Simulation summary

PET-MAD-S 1.6 (machine-learned potential) predicts that As₂CCa₂Sc₂ (P-6m2, hexagonal) (remark: without LO-TO splitting) has a highest Γ-point phonon frequency of 398 cm⁻¹.
PET-OMat-S (machine-learned potential) predicts that Au₄GeP₄Pb (Amm2, orthorhombic) (remark: without LO-TO splitting) has a highest Γ-point phonon frequency of 501 cm⁻¹.
PET-MAD-S 1.6 (machine-learned potential) predicts that Pb3HgSe4 (R-3m) (remark: without LO-TO splitting) has a highest Γ-point phonon frequency of 151 cm⁻¹.
DFT (LDA) predicts that CdSSeZn (P3m1, trigonal) ([0001] axis strained uniaxially by -0.8%) (remark: without LO-TO splitting) has a highest Γ-point phonon frequency of 287 cm⁻¹.
PET-OMAD-S (machine-learned potential) predicts that Al₂Zn (P-3m1, trigonal) (-3% isotropic strain within the (0001) plane) (remark: without LO-TO splitting) has a highest Γ-point phonon frequency of 266 cm⁻¹.
PET-OMat-S+D3(BJ) (machine-learned potential) gives SbSBr (Pnma) (remark: without LO-TO splitting) a highest Γ-point phonon frequency of 315 cm⁻¹.
MACE-MPA-0 (machine-learned potential) gives Ba₂HfO₆Zr (P4/mmm, tetragonal) (remark: without LO-TO splitting) a highest Γ-point phonon frequency of 724 cm⁻¹.
PET-MAD-S 1.6 (machine-learned potential) predicts that C₂Pb₂Si (R3m, rhombohedral) (remark: doubtful: it relaxed to a cell whose proportions differ from the given one's by over 8%; without LO-TO splitting) has a highest Γ-point phonon frequency of 1230 cm⁻¹.
MACE-MPA-0 (machine-learned potential) gives LiNaO₆Ta₂ (R3, rhombohedral) (remark: without LO-TO splitting) a highest Γ-point phonon frequency of 792 cm⁻¹.
SevenNet-0 (machine-learned potential) gives CoNiPt (P3m1, trigonal) (remark: without LO-TO splitting) a highest Γ-point phonon frequency of 260 cm⁻¹.
PET-OMAD-S+D3(BJ) (machine-learned potential) gives c-S₂Ti (+1.5% isotropic strain within the (001) plane) (remark: without LO-TO splitting) a highest Γ-point phonon frequency of 382 cm⁻¹.
DFT (PBE) gives C₂HfNb (P4/mmm, tetragonal) (remark: without LO-TO splitting) a highest Γ-point phonon frequency of 609 cm⁻¹.